AlH2(N(CH3)2) adsorbed on Al-terminated γ-TiAl(110) / optB88-vdW//rev-vdW-DF2 (remark: the same calculation in rev-vdW-DF2 missed its lab check) / adsorption energy (negative if bound): -2.25 eV / formation energy (against Al(s), CH4(g), NH3(g) and H2(g)): -0.10 eV
aqueous-phase reaction of HF, aided by H<sub>3</sub>O⁺, with the silicon nitride model compound Si(NH<sub>2</sub>)<sub>3</sub>-NHSi(NH<sub>2</sub>)<sub>3</sub> to break the Si–N bond, microsolvated by 3 additional H2O, c(preassociated etchant) = 1 mol/L, associative path / ωB97M-V/SMD//B3LYP-D4 (remark: this method missed its lab check) / electronic energy of the sixth intermediate relative to the separated reactants (adduct): -228.4 kJ/mol / electronic energy of the seventh transition state relative to the separated reactants (H transfer): -219.5 kJ/mol / electronic energy of the seventh intermediate relative to the separated reactants (adduct): -236.2 kJ/mol / electronic energy of the eighth transition state relative to the separated reactants (Si-N breaks): -217.1 kJ/mol / electronic energy of the product complex relative to the separated reactants: -261.0 kJ/mol
CH<sub>3</sub>OH* on Mo(111) / detailed balance with unit sticking on optB88-vdW//rev-vdW-DF2 (remark: the same calculation in rev-vdW-DF2 missed its lab check on binding energies) / log10 of the desorption rate constant in s⁻¹ (200 °C): 6.6 / log10 of the desorption rate constant in s⁻¹ (300 °C): 8.2 / log10 of the desorption rate constant in s⁻¹ (400 °C): 9.2
HZO (P-1, triclinic), copper at the zirconium position (Cu<sub>Zr</sub>), ordered phase of the alloy / DD-RSH-CAM (remark: less sure for a partly filled d or f shell; this method missed its lab check) / transition level above valence band (+1/-2): 1.90 eV / transition level below conduction band (+1/-2): 4.62 eV / transition level above valence band (-2/-3): 5.79 eV / transition level below conduction band (-2/-3): 0.73 eV
(0001) face of ruthenium with 25% of its hcp hollows filled by oxygen in a 2×2 superstructure, C atom (bonded to 3 H and N; one of 2 alike) of intact adsorbed 1,3-dimethylimidazol-2-ylidene, surface coverage 0.99 nm⁻² / PBEsol ΔSCF on r2SCAN+rVV10 geometries (remark: its lab check passed, but had no case like this; a bond of the surface opens) / core-level C 1s binding energy (from the Fermi level, calibrated to one measured line): 286.10 eV
Br + Lu system (two neutral atoms in free space), lowest state found, classical two-body scattering using the repulsive portion of V(R), COM collision energy / scalar-relativistic LDA (remark: not checked against measurements) / momentum-transfer cross section (at 100 eV): 4.85 Å² / momentum-transfer cross section (at 300 eV): 3.07 Å² / momentum-transfer cross section (at 1000 eV): 1.72 Å² / momentum-transfer cross section (at 3000 eV): 0.961 Å²
copper (Fm-3m, cubic), relaxed [100] tensile loading at a fixed hydrostatic pressure of 8 GPa, with the pressurized crystal as the stress and strain reference / r2SCAN (remark: past the first instability in r2SCAN) / volume change (at 25% tensile strain): 10.9 % / volume change (at 27.5% tensile strain): 12.4 % / volume change (at 30% tensile strain): 14.1 % / volume change (at 32.5% tensile strain): 15.8 % / volume change (at 35% tensile strain): 17.6 % / volume change (at 37.5% tensile strain): 19.4 %
gas-phase dissociative ionization e⁻ + Hguan → (CH3)2NC(NH)NCH(CH3)2⁺ (rearranged) + iPr + 2 e⁻, parent molecule: N,N'-diisopropyl-N'',N''-dimethylguanidine / PBE0-D3(BJ)//ωB97X-D3(BJ) / thermochemical threshold energy at 0 K: 8.66 eV